Computed values

tetragonal NiPt5 (space group P4/mmm), alternating spin-up and spin-down (001) planes by GGA-PBEsol (remark: doubtful: differences from other cells or methods may come from unequal k-meshes, smearings or other settings) → total energy minus that of the run with ferromagnetic starting moments -24.84 meV per Ni atom
Ni4Au3 (space group I4/mmm), no spin by WC (remark: doubtful: it includes the strain energy of another functional's geometry) → total energy minus that of the run with ferromagnetic starting moments 15.81 meV per Ni atom
monoclinic Ni3Pd (space group C2/m), spin-unpolarized by HSE (remark: doubtful: it includes the strain energy of another functional's geometry) → total energy minus that of the run with ferromagnetic starting moments 634.9 meV per Ni atom